Simulation summary

DFT-r2SCAN run on ScZn2 in P63/mmc, (10-10) surface plane, d_slab = 4.5 Å finished: mean NN distance = 2.698 Å, slab thickness between the outermost nuclei = 3.422 Å, shortest nearest-neighbor distance = 2.518 Å
DFT-r2SCAN run on MgLaRu in P-62m, (10-10) surface plane, d_slab = 12.5 Å finished: mean NN distance = 2.561 Å, slab thickness between the outermost nuclei = 11.98 Å, shortest nearest-neighbor distance = 2.287 Å
DFT-r2SCAN run on CoPtNi2 in I-4m2, (100) surface plane, d_slab = 9.0 Å finished: mean NN distance = 2.510 Å, slab thickness between the outermost nuclei = 7.268 Å, shortest nearest-neighbor distance = 2.473 Å
DFT-r2SCAN run on MoSi2-type Au2Al in I4/mmm, (101) surface, 6.2 Å film finished: mean NN distance = 2.532 Å, slab thickness between the outermost nuclei = 5.160 Å, shortest nearest-neighbor distance = 2.502 Å
r²SCAN+D3(BJ) run on VTeSe4 in P-1, sheet, 1L finished: mean NN distance = 2.543 Å, vertical distance between the top and bottom atoms = 3.928 Å, lattice constant a = 5.963 Å, b lattice parameter = 16.91 Å
DFT-PBEsol run on YNpSb2 in P4/mmm, (110) surface plane, d_slab = 6.1 Å finished: mean NN distance = 3.056 Å, slab thickness between the outermost nuclei = 3.581 Å, shortest nearest-neighbor distance = 3.050 Å
r²SCAN+D3(BJ) run on NbWMoSe6 in Cm, sheet, 2L finished: mean NN distance = 2.535 Å, vertical distance between the top and bottom atoms = 9.757 Å, average interlayer spacing = 6.391 Å
DFT-r2SCAN run on SnSi3CGe3 in R3m, (11-20) surface, 5.7 Å film finished: mean NN distance = 2.231 Å, slab thickness between the outermost nuclei = 4.744 Å, shortest nearest-neighbor distance = 1.777 Å
DFT-r2SCAN run on V2Mo13 in P-1, (001) surface plane, d_slab = 12.7 Å finished: mean NN distance = 2.600 Å, slab thickness between the outermost nuclei = 11.88 Å, shortest nearest-neighbor distance = 2.502 Å
DFT-PBEsol run on MgY3N, (10-10) film, about 8 Å thick ({211} on the underlying cubic axes), with Lu for the outermost Y finished: mean NN distance = 2.404 Å, vertical distance between the top and bottom atoms = 7.501 Å, distance from a substituted site to the nearest host atom in the film = 2.033 Å
HSE06+D3 run on Sb4STe5 in C2/m, sheet, 1L finished: mean NN distance = 2.947 Å, vertical distance between the top and bottom atoms = 7.344 Å, lattice constant a = 4.177 Å, b lattice parameter = 7.222 Å
DFT-HSE06 run on MgCN2 in P63/mmc, (11-20) surface, 4.9 Å film finished: mean NN distance = 1.428 Å, slab thickness between the outermost nuclei = 3.341 Å, shortest nearest-neighbor distance = 1.212 Å
DFT-r2SCAN run on Sc4PtNi3 in R-3m, (11-20) surface, 4.5 Å film finished: mean NN distance = 2.502 Å, slab thickness between the outermost nuclei = 2.386 Å, shortest nearest-neighbor distance = 2.479 Å
DFT-r2SCAN run on Ti4AuIn3 in P4/mmm, (110) surface plane, d_slab = 6.2 Å finished: mean NN distance = 2.870 Å, slab thickness between the outermost nuclei = 4.586 Å, shortest nearest-neighbor distance = 2.705 Å
DFT-r2SCAN run on La3InSn3 in C2/m, (001) surface plane, d_slab = 14.7 Å finished: mean NN distance = 3.101 Å, slab thickness between the outermost nuclei = 12.75 Å, shortest nearest-neighbor distance = 2.906 Å
DFT-r2SCAN run on Lu2Au2In in P4/mbm, (100) surface plane, d_slab = 3.9 Å finished: mean NN distance = 2.916 Å, slab thickness between the outermost nuclei = 2.612 Å, shortest nearest-neighbor distance = 2.855 Å
DFT-r2SCAN run on ZrNiCuAl in F-43m, (110) surface plane, d_slab = 8.6 Å finished: mean NN distance = 2.530 Å, slab thickness between the outermost nuclei = 6.857 Å, shortest nearest-neighbor distance = 2.501 Å
DFT-r2SCAN run on Ti3Pd4In2 in P-3m1, (10-10) surface plane, d_slab = 7.7 Å finished: mean NN distance = 2.684 Å, slab thickness between the outermost nuclei = 6.285 Å, shortest nearest-neighbor distance = 2.640 Å
DFT-PBEsol run on Pd6Sn2Si, (10-10) film, roughly 12 angstroms thick, using the ordered phase's crystallographic axes, outermost palladium atoms replaced by nickel finished: mean NN distance = 2.494 Å, vertical distance between the top and bottom atoms = 10.12 Å, distance from a substituted site to the nearest host atom in the film = 2.365 Å
DFT-r2SCAN run on Mg4Y5Zn in P4/mmm, (110) surface plane, d_slab = 10.3 Å finished: mean NN distance = 3.179 Å, slab thickness between the outermost nuclei = 8.008 Å, shortest nearest-neighbor distance = 3.006 Å
DFT-HSE06 run on CsAlTe2 in I4/mcm, (101) surface plane, d_slab = 13.9 Å finished: mean NN distance = 2.870 Å, slab thickness between the outermost nuclei = 13.02 Å, shortest nearest-neighbor distance = 2.456 Å
DFT-r2SCAN run on BaCa2Au2 in Cmc21, (110) surface plane, d_slab = 8.3 Å finished: mean NN distance = 3.018 Å, slab thickness between the outermost nuclei = 7.147 Å, shortest nearest-neighbor distance = 2.887 Å
DFT-r2SCAN run on MgV5Ru6 in Immm, (001) surface plane, d_slab = 18.9 Å finished: mean NN distance = 2.535 Å, slab thickness between the outermost nuclei = 17.12 Å, shortest nearest-neighbor distance = 2.400 Å
DFT-HSE06 run on Zn3SeTe2 in Cc, (010) surface plane, d_slab = 12.6 Å finished: mean NN distance = 2.506 Å, slab thickness between the outermost nuclei = 11.04 Å, shortest nearest-neighbor distance = 2.406 Å
DFT-r2SCAN run on Sr2NiCuP2 in P-6m2, (11-20) surface plane, d_slab = 4.0 Å finished: mean NN distance = 2.407 Å, slab thickness between the outermost nuclei = 2.133 Å, shortest nearest-neighbor distance = 2.064 Å
DFT-r2SCAN run on LaPTe in Pnma, (010) surface plane, d_slab = 6.0 Å finished: mean NN distance = 2.755 Å, slab thickness between the outermost nuclei = 4.448 Å, shortest nearest-neighbor distance = 2.189 Å
DFT-HSE06 run on YSeO3F in P21/c, (001) surface, 7.0 Å film finished: mean NN distance = 1.861 Å, slab thickness between the outermost nuclei = 7.262 Å, shortest nearest-neighbor distance = 1.663 Å
r²SCAN+D3(BJ) run on PdZrMoSe6 in Cm, sheet, 2L finished: mean NN distance = 2.524 Å, vertical distance between the top and bottom atoms = 10.02 Å, average interlayer spacing = 6.121 Å
DFT-PBEsol run on La6GaSb2, (10-10) film, roughly 15 angstroms thick, using the ordered phase's crystallographic axes, outermost lanthanum atoms replaced by lutetium finished: mean NN distance = 3.118 Å, vertical distance between the top and bottom atoms = 12.19 Å, distance from a substituted site to the nearest host atom in the film = 2.999 Å
DFT-HSE06 run on Sc3BiS6 in P21/m, (010) surface plane, d_slab = 5.6 Å finished: mean NN distance = 2.454 Å, slab thickness between the outermost nuclei = 6.920 Å, shortest nearest-neighbor distance = 2.368 Å
DFT-r2SCAN run on BaLaPd2Sb2 in P-3m1, (11-20) surface plane, d_slab = 6.8 Å finished: mean NN distance = 2.873 Å, slab thickness between the outermost nuclei = 4.950 Å, shortest nearest-neighbor distance = 2.626 Å
DFT-r2SCAN run on IrPdCuGa in F-43m, (110) surface, 10.6 Å film finished: mean NN distance = 2.551 Å, slab thickness between the outermost nuclei = 8.615 Å, shortest nearest-neighbor distance = 2.503 Å